DFT results

| Formula | Symmetry | System | Method | Remark | Result |
|---|---|---|---|---|---|
| a-In–Ga–Zn–O with cation ratio In:Ga:Zn = 3:2:1 | - | O atom (bonded to 3 Ga and 1 Zn; 3.20 Å from the defect) at interstitial H (charge +1; as a hydroxyl; nearest metals Zn at 2.4 Å, In at 2.6 Å, Zn at 2.8 Å, Ga at 3.2 Å and Ga at 3.4 Å) | HSE06 on r2SCAN geometries | such values missed their lab check; a learned potential made the glass | ¹⁷O quadrupolar coupling constant C_Q 4.43 MHz |
| alpha-quartz SiO2 | P3221 | B on Si's site next to Hf on Si's site, charge 0, spin 1/2, about C1 symmetry | PBEsol on HSE06 geometries | - | combined contribution of all boron atoms to the net spin magnetisation -0.01 electrons; combined contribution of all hafnium atoms to the net spin magnetisation 0.01 electrons; combined contribution of all oxygen atoms to the net spin magnetisation 1.00 electrons; combined contribution of all silicon atoms to the net spin magnetisation 0.00 electrons |
| pristine p(2×2)-reconstructed Ge(100) with buckled dimers | - | Si atom (bonded to N and 3 C; one of 2 alike) of intact adsorbed SiMe3(NHSiMe3), at a coverage of 0.78/nm² | r2SCAN on r2SCAN+rVV10 geometries | - | Si Bader charge (ground state) 2.84 e; final-state partial charge on Si from Bader analysis, including the charge of the core hole 2.01 e; adsorbate Bader electron gain in the core-hole state (overstates charge transfer) 0.18; highest minus lowest initial-state Si 2p3/2 core-level shift (CLS) among like atoms 0.10 eV |
| second transition state in the aqueous cleavage of the Sn-O bond of Sn(CH3)(OH)2-OSn(OH)2CH3 (a cluster model of a tin-oxo resist) by HO2⁻ (keeping its O-O bond) | - | 3 further explicit waters, etchant at 1 mol/L, a path on which the metal first binds the new group; at this point: Sn-O breaks | B3LYP-D4/C-PCM | - | Sn–O_LG distance (LG: leaving group) 2.880 Å; absolute value of the imaginary frequency 54 cm^-1 |
| GaAlAs$_{2}$ (P-4m2) with a substitutional Be concentration of 6.8×10²⁰/cm³ (6.25% of Ga lattice sites) | - | ordered alloy, neutral dopants in a periodic supercell, undoped r2SCAN lattice parameters, without SOC | HSE06 on r2SCAN geometries | not checked against measurements | M$_{rms}$·V$_{cell}$ for dopant scattering of holes (q = 0.55 Å⁻¹, states 0.21 eV from E$_{v}$) 17 eV Å³ |
| gaseous Ti(tBu)(OMe)3⁻ | - | doublet, anion of: (tert-butyl)trimethoxotitanium | ωB97X-D3(BJ) | - | widest O–Ti–O angle 122 deg |
| a-In–Ga–Zn–O with cation ratio In:Ga:Zn = 2:3:1 | - | O atom (bonded to 1 In and 2 Ga at 1.83 to 2.58 Å), pristine, quenched model 8 | LAK on r2SCAN geometries | such values missed their lab check; a learned potential made the glass | ¹⁷O quadrupolar coupling constant C_Q 4.54 MHz |
| amorphous ZnSnO3 | - | reaction Zn-O + H2O → Zn-OH + H-O of one molecule with one Zn-O bond, at one 1.99 Å bond picked as typical, with the attacked Zn bonded to 4 O, and the leaving O to 4 Zn at angles of 90°, 109° and 113° to the bond | r2SCAN+rVV10 | this method missed its lab check on reaction energies; a learned potential made the glass; other bonds change too; the search is unsure in glasses with a metal; the energy may include a settling of the glass; the search may have missed a lower form | change in Gibbs free energy on reaction at 1 bar per gaseous species and 25 °C 1.81 eV; change in Gibbs free energy on reaction at 1 bar per gaseous species and 400 °C 2.43 eV; change in Gibbs free energy on reaction at 1 bar per gaseous species and 900 °C 3.22 eV |
| clean Ru(0001) | - | one impact of a neutral 25 eV Ar atom, perpendicular impact on a slab at 0 K, lateral offsets of 0.77 Å from an uppermost Ru and 1.30 Å from Ru lying 2.0 Å below the top, depth positive below the highest host atom | r2SCAN molecular dynamics | one trajectory, not a mean | E$_{k}$(slab) after 37.7 fs 9.64 eV; E$_{k}$(slab) after 48.3 fs 6.83 eV; E$_{k}$(slab) after 67 fs 7.28 eV; E$_{k}$(slab) after 75.8 fs 5.76 eV; E$_{k}$(slab) after 84.5 fs 4.78 eV; E$_{k}$(slab) after 102 fs 4.21 eV |
| rhombohedral LaAlO3 | R-3c | vanadium (V, which isn't a vacancy) on Al's site, in its lowest form at each charge | DD-r2SCAN | rough, as the host's stress is far from linear; not checked against measurements | relaxation volume (charge state +1, electron reservoir at the VBM) 3.4 Å³; relaxation volume for q = +1, E$_{F}$ at the CBM 2.1 Å³ |
| *Co(CO)$_{3}$(NO) → *Co(CO)$_{3}$ + *NO on CoAl(110) (Al/Co-terminated, Co precoverage 17.6 nm⁻²) | - | cell cross-section 0.91 nm^2 | harmonic transition-state theory on rev-vdW-DF2 | this method missed its lab check on clean surfaces' barriers; no saddle was found on the path; may be too fast, as any rise to the separated fragments isn't counted | base-10 logarithm of the reactive sticking coefficient at 300 °C 0.0 |
| non-crystalline ZrO$_{2}$ | - | reaction Zr-O + H2S → Zr-SH + H-O of one molecule with one Zr-O bond, for one 2.18 Å Zr–O linkage taken as typical, its attacked Zr starting with 7 bonds to O and its outgoing O with 3 to Zr at 102° and 103° to the linkage, once the molecule has reacted | r2SCAN+rVV10 | a learned potential made the glass; other bonds change too; the attacked bond doesn't fully break | internuclear distance r between the attacked zirconium and the leaving oxygen 2.37 Å; d(Zr–S) between the attacked atom and the S from the molecule 3.11 Å; separation between the incoming molecule's S and the transferred H 4.40 Å; r(leaving O···transferred H) 0.97 Å |